With r2SCAN, we obtain for Sn$_{5}$Zn$_{2}$Se$_{3}$Te$_{4}$ (Imm2, No. 44) a density of states within about 0.4 eV of the Fermi level of 0.151 states/eV per atom.
Calculations on MoAu2 (Cmcm) with LDA yield a density of states within about 0.2 eV of the Fermi level of 0.876 states/eV per atom.
With PBEsol, we obtain for Mn$_{2}$CoPdNi$_{2}$ (P4/mmm, No. 123) (pressure: 4 GPa) a net moment of 1.8 μB/atom.
Calculations on NbW$_{3}$Se$_{5}$Te$_{3}$ (P3m1, No. 156) (+3% axial strain in the [0001] direction) with rVV10 yield a density of states within about 0.4 eV of the Fermi level of 0.299 states/eV per atom, an energy relative to the unstrained cell of 3.036 meV/atom and a uniaxial stress, positive in tension of 1.243 GPa.
Calculations on Bi$_{2}$O$_{5}$ (C2/c, No. 15) with r2SCAN yield a volume of 14 Å³/atom.
Calculations on trigonal barium disilicide (+1.5% equibiaxial strain in (11$\bar{2}$0)) with WC yield a density of states within about 0.2 eV of the Fermi level of 0.260 states/eV per atom and a mean Fermi velocity of 5.905 10⁵ m/s.
Calculations on Pt2RhAl3 (P4/mmm) with BEEF-vdW yield an energy of formation of -1.0 eV/atom.
Calculations on Ti$_{3}$V$_{2}$N$_{4}$ (C2/m, No. 12) (pressure: 12 GPa) with r2SCAN yield a computed band gap of 0.0 eV.
Calculations on Sn$_{3}$Si$_{4}$C$_{2}$Ge$_{5}$ (R3m, No. 160) with PET-OMAD-S (machine-learned potential) yield an elastic constant C44 of 33.16 GPa, a Poisson's ratio (Hill average) of 0.305, a Vickers hardness (empirical estimate) of 5.172 GPa, a longitudinal speed of sound in a polycrystal of 4.969 km/s, a transverse speed of sound in a polycrystal of 2.631 km/s and an elastic Debye temperature of 319.9 K.
Calculations on Sc$_{3}$GeN$_{2}$ (P6$_{3}$/mmc, No. 194) with PET-MAD-S 1.6 (machine-learned potential) yield a volume of 14 Å³/atom.
With r2SCAN+rVV10, we obtain for Ba$_{2}$SrScO$_{6}$ (Fm$\bar{3}$m, No. 225) (pressure: 6 GPa) a computed band gap of 0.0 eV.
With HISS, we obtain for yttrium oxytelluride (I4/mmm, No. 139) a computed band gap of 1.9 eV.
Calculations on Ti$_{2}$AgAl$_{3}$ (P6$_{3}$/mmc, No. 194) with PBEsol yield a volume of 16 Å³/atom.
Calculations on Fe$_{3}$Co$_{3}$Pd$_{2}$ (P4mm, No. 99) (pressure: 6 GPa) with PBEsol yield a volume of 12 Å³/atom.
With HSE06, we obtain for Na$_{4}$C$_{4}$P$_{3}$N (Amm2, No. 38) an energy relative to the Fmm2 order of -1.952 meV/atom.
Calculations on Sr2CuPBi (P21/m) with LDA yield a density of states within about 0.2 eV of the Fermi level of 0.577 states/eV per atom.